## Si nitride Si-N bond cleavage by HF + H3O⁺ (Si(NHSiH3)2(NH2)-NH2 cluster, water as solvent), extra explicit H2O: 3, etchant: 1 mol/L, preassociated, mechanism: associative
ωB97M-V/SMD//B3LYP-D4 results
remark: this method missed its lab check; no saddle was found, so a constrained structure stands in for it
ΔG(separated reactants → Si-N cleavage TS3) at 25 °C: -65.4 kJ mol⁻¹

## BCl3 adsorbed on hydroxylated β-Ga2O3(010), with 5.8 terminal OH and 5.8 bridging OH per nm², coverage 0.73 per nm², intact
HSE06-D3//r2SCAN+rVV10 results
remark: not checked against measurements; a bond of the surface opens
adsorption energy (negative if bound): -1.71 eV